| Formula | Symmetry | Functional | Result |
|---|---|---|---|
| monoclinic BSeCl | C2/m, No. 12 | r2SCAN+rVV10 shifted to the HSE06 gap | direct absorption edge (α = 1 μm⁻¹) 2.98 eV; calculated absorption onset relative to the band gap 0.09 eV; direct absorption edge (α = 10 μm⁻¹) 2.99 eV; absorption coefficient at 589 nm from direct transitions 0.00 per μm; ideal PCE at 0.5 μm absorber thickness (direct transitions only) 4.7 % |
| tetragonal Co2InNRu | No. 123 | hybrid DFT (HSE06) | calculated energy gap 0.00 eV |
| orthorhombic Cs$_2$BiWO$_4$(PO$_4$) | Ibca, No. 73 | r2SCAN shifted to the HSE06 gap + SOC | long-wavelength index of refraction 1.82; optical permittivity ε$_{opt}$ 3.32; index of refraction n for 589 nm light 1.86; Δn(λ → ∞) 0.043; birefringence at 589 nm 0.047; Abbe value 32 |
| trigonal KLaPuCl$_6$ | P$\bar{3}$1c, No. 163 | r2SCAN+U | average volume per atom 34.5 Å³ per atom |
| Au6InGe2 | C2/m | DFT (r2SCAN) | unscreened Drude plasma energy 5.39 eV; smallest principal Drude plasma energy ħω_p 4.09 eV; lowest plasmon excitation energy 11.15 eV; −ε$_1$/ε$_2$ at 633 nm 0.95; solar absorptance at zero transmittance 25 %; visible light transmission (VLT) through a 10 nm film 20 % |
| orthorhombic YAgIn$_6$ | Cmmm, No. 65 | DFT (r2SCAN) | density of states at the Fermi level 0.49 per eV per atom |
| monoclinic Zr$_3$FeSi$_3$ | C2/m, No. 12 | DFT (r2SCAN) | second-order elastic constant C$_{11}$ 276 GPa; second-order elastic constant C$_{12}$ 116 GPa; second-order elastic constant C$_{13}$ 50.5 GPa; second-order elastic constant C$_{22}$ 227 GPa; second-order elastic constant C$_{23}$ 101 GPa; second-order elastic constant C$_{33}$ 288 GPa |
| triclinic Bi$_6$Ti$_3$RuO$_{18}$ | P1, No. 1 | DFT (r2SCAN) | number of 6s electrons per bismuth atom in filled states 1.8; centre of gravity of the occupied Bi 6s states with respect to the Fermi energy -8.52 eV; number of 6p electrons per bismuth atom in filled states 1.3; centre of gravity of the occupied Bi 6p states with respect to the Fermi energy -4.02 eV; number of 3d electrons per titanium atom in filled states 2.0; centre of gravity of the occupied Ti 3d states with respect to the Fermi energy -3.58 eV |
| tetragonal Li$_2$SrGeSe$_4$ | I$\bar{4}$2m, No. 121 | DFT (r2SCAN) | average electron effective mass 0.41 m0 |
| LaRh2IrB | P4/mmm | DFT (r2SCAN) | total spin magnetic moment with spin-orbit coupling 0.00 μB per formula unit |
| monoclinic Cs$_2$Ca$_2$NpO$_6$ | C2/m, No. 12 | r2SCAN+U | valence band edge splitting ΔE$_v$ between spin channels 0.12 eV; energy of the other spin channel's band edge above the conduction band minimum 0.16 eV |
| cubic Zr$_7$Te | Fm$\bar{3}$m, No. 225 | DFT (r2SCAN) | tellurium electric field gradient (V$_{zz}$) 0.00 ×10²¹ V/m² |
| tetragonal Cs$_3$Ca$_2$At$_2$Cl$_5$ | I4/mmm, No. 139 | r2SCAN shifted to the HSE06 gap + SOC | ordinary refractive index at 589 nm 1.82; refractive index n$_c$ at 589 nm 1.86 |
| monoclinic C$_3$H$_{12}$BN | P2$_1$/c, No. 14 | r2SCAN+rVV10 shifted to the HSE06 gap | long-wavelength index of refraction 1.53; optical permittivity ε$_{opt}$ 2.35; index of refraction n for 589 nm light 1.55; Δn(λ → ∞) 0.024; birefringence at 589 nm 0.025; Abbe value 64 |
| cubic Fe$_{12}$NiGe$_3$ | Pm$\bar{3}$m, No. 221 | DFT (r2SCAN) | mean Bader effective charge Q$_B$ of Fe 0.11 e; mean Bader effective charge Q$_B$ of Ni -0.25 e; mean Bader effective charge Q$_B$ of Ge -0.38 e |
| orthorhombic TiRhPdCu | Pmmm, No. 47 | DFT (r2SCAN) | Ti 3d contribution to N(E$_F$) in states per eV per Ti atom 0.46; Rh 4d contribution to N(E$_F$) in states per eV per Rh atom 0.075; Pd 4d contribution to N(E$_F$) in states per eV per Pd atom 0.052; Cu 3d contribution to N(E$_F$) in states per eV per Cu atom 0.051 |